DFT results

## sodium zirconium arsenate (NaZr₂(AsO₄)₃) (space group No. 167)
r2SCAN meta-GGA results
hole self-trapping energy: 0.777 eV
energy of the self-trapped hole level above the valence band maximum: 2.31 eV

## Cu2MgSnS4 (space group I-42m)
r2SCAN meta-GGA results
remark: no self-trapped carrier was found
hole self-trapping energy: 0.00 eV

## CuAlTeS (space group Cc)
r2SCAN meta-GGA results
remark: no self-trapped carrier was found
hole self-trapping energy: 0.00 eV

## Ag1 As1 Cu2 S4 (space group No. 121)
r2SCAN meta-GGA results
remark: no self-trapped carrier was found
hole self-trapping energy: 0.00 eV

## Ga1 Li1 N2 Sr1 (space group No. 14)
r2SCAN meta-GGA results
hole self-trapping energy: 0.029 eV
energy of the self-trapped hole level above the valence band maximum: 0.44 eV

## Al1 K1 Te2 (space group No. 140)
r2SCAN meta-GGA results
remark: no self-trapped carrier was found
hole self-trapping energy: 0.00 eV

## CuPt-ordered GaAlAs₂ (space group No. 160)
r2SCAN meta-GGA results
remark: no self-trapped carrier was found
hole self-trapping energy: 0.00 eV

## Cd3ZnSe4 (space group P-43m)
r2SCAN meta-GGA results
remark: no self-trapped carrier was found
hole self-trapping energy: 0.00 eV

## Al1 B2 Bi1 O6 (space group No. 148)
r2SCAN meta-GGA results
hole self-trapping energy: 0.461 eV
energy of the self-trapped hole level above the valence band maximum: 1.37 eV

## Ca4MgO5 (space group I4)
r2SCAN+rVV10 results
hole self-trapping energy: 0.418 eV
energy of the self-trapped hole level above the valence band maximum: 1.46 eV

## Ga2AlAsTe3 (space group Cm)
r2SCAN+rVV10 results
remark: no self-trapped carrier was found
hole self-trapping energy: 0.00 eV